At the rSCAN level, a sulfur-for-arsenic substitution (site 1 of 2) in tetragonal ordered AlAs0.75Sb0.25 (I-42m) (1 out of 15) (remark: doubtful: it includes the strain energy of another functional's geometry) shows a ΔE_sub of 0.54 eV. At the r2SCAN+rVV10 level, a hafnium-for-yttrium substitution (14-fold site) in hexagonal Y5Ir3 intermetallic (P63/mcm) (1 out of 20) shows a ΔE_sub of -0.03 eV. According to r²SCAN, an arsenic-for-bismuth substitution in tetragonal In2PBi (I-42d) (1 out of 8) has a ΔE_sub of -0.51 eV. At the r²SCAN level, a zinc-for-indium substitution in tetragonal Rh3In intermetallic (I4/mmm) (1 out of 8) shows a ΔE_sub of 0.16 eV. At the r²SCAN level, a boron-for-carbon substitution in rhombohedral titanium rhodium carbide (Ti2RhC) (R-3m) (1 out of 7) shows a ΔE_sub of 1.46 eV. At the HSE level, Sb substituting for Sn in Sc3BSn (R-3m) (1 in 7) (remark: doubtful: it includes the strain energy of another functional's geometry) shows a ΔE_sub of -0.43 eV. At the r2SCAN+rVV10 level, a silicon-for-boron substitution in tetragonal rubidium tetracyanoborate (I41/a) (1 out of 4) (remark: doubtful: the cell isn't fully relaxed) shows a ΔE_sub of 2.66 eV. According to r2SCAN+D3(BJ)-ATM, a bromine-for-tellurium substitution in orthorhombic TlMgKSiTe4 (I222) (1 out of 16) (remark: doubtful: it includes the strain energy of another functional's geometry) has a ΔE_sub of -0.28 eV. At the MS-B86bl level, Ta substituting for W in WTi2SiC4 (P3m1) (1 in 4) (remark: doubtful: it includes the strain energy of another functional's geometry) shows a ΔE_sub of -1.42 eV. At the GGA-PBEsol level, an antimony-for-germanium substitution in tetragonal gold copper germanide (Au3Cu2Ge) (P4/mmm) (1 out of 4) (remark: doubtful) shows a ΔE_sub of 0.19 eV. According to SCAN+rVV10, a chlorine-for-bromine substitution in rhombohedral cesium thallium bromide (CsTlBr2) (R-3m) (1 out of 14) (remark: doubtful: it includes the strain energy of another functional's geometry) has a ΔE_sub of -0.22 eV. At the HSE level, a tungsten-for-vanadium substitution (site 2 of 3) in monoclinic barium vanadium oxide (Ba2V3O9) (P21) (1 out of 6) (remark: doubtful: the run may have ended in a false, metastable or unconverged electronic or spin state) shows a ΔE_sub of 1.66 eV. At the LDA level, a tellurium-for-phosphorus substitution in cubic plutonium monophosphide (Fm-3m) (1 out of 16) shows a ΔE_sub of 0.68 eV. At the LDA level, a germanium-for-aluminum substitution (site 2 of 4) in trigonal ordered AlTe0.5Se0.5 (P3m1) (1 out of 16) (remark: doubtful: it includes the strain energy of another functional's geometry) shows a ΔE_sub of 1.62 eV. According to LDA, an iodine-for-sulfur substitution (site 3 of 5) in trigonal Hf3S5Te (P3m1) (1 out of 20) (remark: doubtful: it includes the strain energy of another functional's geometry) has a ΔE_sub of 0.65 eV. According to r²SCAN, a sodium-for-magnesium substitution in orthorhombic magnesium silicon nitride (1 out of 8) has a ΔE_sub of 3.58 eV. At the SG4 level, a molybdenum-for-tungsten substitution (site 1 of 2) in rhombohedral magnesium tungsten oxide (Mg3WO6) (R-3) (1 out of 4) (remark: doubtful: it includes the strain energy of another functional's geometry) shows a ΔE_sub of 0.98 eV. At the HSE level, a cesium-for-potassium substitution (next to 4 F and 2 H) in tetragonal K2HF (P4/mmm) (1 out of 16) shows a ΔE_sub of 0.33 eV. At the HSE level, a selenium-for-indium substitution in pyrochlore indium disilicate (1 out of 8) shows a ΔE_sub of 5.41 eV. At the r2SCAN+D3(BJ)-ATM level, Be substituting for Mg (site 2 of 2) in Mg2Cd3Zn3S8 (Pm) (1 in 4) (remark: doubtful: it includes the strain energy of another functional's geometry) shows a ΔE_sub of 1.31 eV. According to AM05, In substituting for Ca in CaRuO3 (P6322) (1 in 6) (remark: doubtful: it includes the strain energy of another functional's geometry) has a ΔE_sub of 4.15 eV. According to PET-OMat-S (machine-learned potential), an ytterbium-for-scandium substitution in cubic LiScAuAl intermetallic (F-43m) (1 out of 8) has a ΔE_sub of 0.14 eV. At the r²SCAN level, Ti substituting for Sc in ScInN2 (Pmc21) (1 in 8) shows a ΔE_sub of 1.03 eV. According to PET-OMat-S (machine-learned potential), an iron-for-nickel substitution (site 2 of 2) in tetragonal TiNi6Zn intermetallic (P4/mmm) (1 out of 24) has a ΔE_sub of 0.41 eV. According to r²SCAN, an oxygen-for-carbon substitution in 211 MAX phase AlNb2C (1 out of 8) has a ΔE_sub of -1.50 eV. At the SCAN+rVV10 level, a germanium-for-aluminum substitution in orthorhombic K2H2AlOF5 (Cmcm) (1 out of 4) (remark: doubtful: it includes the strain energy of another functional's geometry) shows a ΔE_sub of 7.31 eV. According to MS-PBEl, a gold-for-nickel substitution in rhombohedral magnesium nickel boride (Mg2Ni3B) (R-3m) (1 out of 12) (remark: doubtful: it includes the strain energy of another functional's geometry) has a ΔE_sub of -0.03 eV. According to GGA-PBEsol, a niobium-for-vanadium substitution in indium vanadate-V (1 out of 4) has a ΔE_sub of -1.43 eV. According to rev-vdW-DF2, a gallium-for-lead substitution in hexagonal lead zinc selenide (PbZnSe2) (P63mc) (1 out of 8) (remark: doubtful) has a ΔE_sub of 0.61 eV. At the BEEF-vdW level, an antimony-for-selenium substitution in tetragonal Ga2Se2Te (I41md) (1 out of 12) (remark: doubtful: it includes the strain energy of another functional's geometry) shows a ΔE_sub of 1.67 eV. At the r²SCAN level, a zinc-for-cobalt substitution in monoclinic lanthanum rhodium cobalt boride (LaRh2CoB) (P2/m) (1 out of 6) (remark: doubtful) shows a ΔE_sub of 0.09 eV. According to r²SCAN, a tungsten-for-nickel substitution in D019 InNi3 (1 out of 18) (remark: doubtful: it includes the strain energy of another functional's geometry) has a ΔE_sub of 1.04 eV.